{"compound": "(110) ordered Ta0.25Nb0.75Ru surface", "space_group": "P4/mmm, tetragonal", "system": "slab thickness = 8.6 Å", "method": "r2SCAN meta-GGA", "D(E) averaged from about 0.2 eV below to about 0.2 eV above E_F [states/eV per atom]": 0.932}
{"compound": "(110) ordered W0.625Mo0.375 surface", "space_group": "P4/mmm, tetragonal", "system": "slab thickness = 6.7 Å", "method": "r2SCAN+SOC", "remark": "doubtful", "D(E) averaged from about 0.2 eV below to about 0.2 eV above E_F [states/eV per atom]": 0.836}
{"compound": "(10-10) Zn6Y2Ge3 surface", "space_group": "P-62m, hexagonal", "system": "slab thickness = 12.9 Å", "method": "HSE06 hybrid DFT", "D(E) averaged from about 0.2 eV below to about 0.2 eV above E_F [states/eV per atom]": 0.328}
{"compound": "(101) Cu4Pt3 surface", "space_group": "I4/mmm, tetragonal", "system": "slab thickness = 8.2 Å", "method": "DFT (PBEsol)", "D(E) averaged from about 0.2 eV below to about 0.2 eV above E_F [states/eV per atom]": 0.757}
{"compound": "ScHfZnIn", "space_group": "P4mm", "method": "optB88-vdW", "D(E) averaged from about 0.2 eV below to about 0.2 eV above E_F [states/eV per atom]": 0.751, "mean Fermi speed [10⁵ m/s]": 2.433}
{"compound": "InSn3Se4", "space_group": "P4/mmm", "system": "(110) surface, 5.9 Å film", "method": "DFT (PBEsol)", "D(E) averaged from about 0.2 eV below to about 0.2 eV above E_F [states/eV per atom]": 0.160}
{"compound": "InAg2Au6", "space_group": "C2/m, monoclinic", "method": "HSE12s", "remark": "doubtful", "D(E) averaged from about 0.2 eV below to about 0.2 eV above E_F [states/eV per atom]": 0.199}
{"compound": "(0001) Au2PdMg4 surface", "space_group": "R-3m, rhombohedral", "system": "slab thickness = 14.6 Å", "method": "DFT (PBEsol)", "D(E) averaged from about 0.2 eV below to about 0.2 eV above E_F [states/eV per atom]": 0.370}